Simulation summary

clean (110) surface of tungsten in comparison with amorphous SiO₂ bearing 4.1 OH per square nanometer, initial uptake of HfCl4 after the inhibitor butyl(dimethylamino)dimethylsilane (100 Pa; a layer with a one-molecule gap in each cell wherever it stays), precursor gas at 10 Pa / transition-state theory on rev-vdW-DF2//r2SCAN+rVV10 (no better than guessing on published processes) (remark: this method missed its lab check on sticking probabilities; first steps on ideal surfaces, not a film's selectivity; one patch of a glass that a learned potential made; the slab has a lower form; this approach missed its lab check on selectivity; uptake on SiO2 may be too high; uptake on W(110) is rough) / log10 of the uptake rate on W(110) over that on SiO2 (150 °C): -0.2 / log10 of the uptake rate on W(110) over that on SiO2 (250 °C): -0.1 / log10 of the uptake rate on W(110) over that on SiO2 (350 °C): 0.0